Simulation summary

[PBE+D3(BJ)] Cs₂SnF₆ in #164, (112̄0)-oriented surface, 9.4 Å thick: calculated band gap = 5.12 eV
[DFT (LDA)] CdGePAs in #160, (112̄0)-oriented surface, 8.2 Å thick: electron affinity = 4.79 eV
[DFT-PBEsol] OsSe₂ in #205, sulfur replacing selenium (SSe), 1 in every 16 substituted: lattice constant a = 5.924 Å, mean distance from the doped site to its 4 nearest neighbours = 2.421 Å, change in volume per atom = -0.956 %
[PBE0@PBE] HfSnS₃Se in #156, neutral selenium on the tin site (SeSn), 24 atoms/cell: calculated widest gap near the Fermi level = 2.032 eV, calculated gap between filled and empty levels = 2.032 eV
[DFT-PBEsol] ordered PbS₀.₅Se₀.₅ in #166, (112̄0)-oriented surface, 6.5 Å thick (remark: doubtful: it includes the strain energy of another functional's geometry): surface energy = 0.71 J/m²
[MACE-MPA-0 (machine-learned potential)] AlB2-type YB2 in P6/mmm, neutral O interstitial, 24-atom cell, Y-rich: defect formation energy = -1.91 eV
[DFT-PBEsol] rock-salt CdS in Fm-3m: longitudinal speed of sound in a polycrystal = 4.698 km/s, transverse speed of sound in a polycrystal = 2.494 km/s, elastic Debye temperature = 307.5 K [experiment: CdS (P63mc): longitudinal speed of sound 4.5 km/s (300 K), transverse speed of sound 1.76 km/s; CdS (wurtzite, P63mc): Debye temperature 219 K (0 K)]
[DFT-PBEsol] AlBP2 in C2/m: density of states within about 0.4 eV of the Fermi level = 0.096 states/eV per atom
[MACE-MPA-0 (machine-learned potential)] Mn₂CoNi in #123, (110)-oriented surface, 8.1 Å thick: surface energy = 1.87 J/m²
[DFT (r2SCAN)] Laves phase CsBi2 in Fd-3m, Cd substituting for Bi, 1 in 16: lattice constant a = 9.741 Å, mean distance from the doped site to its 6 nearest neighbours = 3.429 Å, change in volume per atom = -0.528 %
[PBEsol+D3(BJ)] Al3InAsSb3 in R3m, (11-20) surface, 13.0 Å film: electron affinity = 4.39 eV
[DFT-PBEsol] TaW₂N₃ in #187: density of states within about 0.4 eV of the Fermi level = 0.457 states/eV per atom
[DFT-PBE] ordered Rb₀.₅Na₀.₅LiO in #31, (100)-oriented surface, 3.4 Å thick: calculated smallest direct gap = 1.521 eV
[DFT (r2SCAN)] IrPtO₄ in #164, chlorine replacing oxygen (ClO) (next to 3 Pt), 25% Cl-doped, under -1.6% (0001) epitaxial strain: density of states within about 0.4 eV of the Fermi level = 0.862 states/eV per atom
[DFT-PBE] ordered Ba₁.₅Sr₀.₅InTaO₆ in #107 (remark: doubtful): mean electron mass = 0.46 electron masses
[PBE+D3(BJ)] WSeTe in #187, molybdenum replacing tungsten (MoW) (next to 6 Te), 1 in every 8 substituted: lattice constant a = 3.379 Å, lattice constant c = 13.25 Å, mean distance from the doped site to its 6 nearest neighbours = 2.696 Å, change in volume per atom = -0.054 %